According to PBEsol+DMFT, hexagonal ZrMoN$_2$ (P-6m2, hexagonal) has a largest lasting moment of a d shell in the paramagnet of 0.122 μB, a largest instantaneous moment of a d shell of 1.663 μB and a mass enhancement of the quasiparticles of 1.053.
According to r2SCAN meta-GGA, monoclinic AlWO$_4$ (C2/m, monoclinic) (remark: doubtful) has a hole mass (harmonic mean over directions) of 5.099 m_e.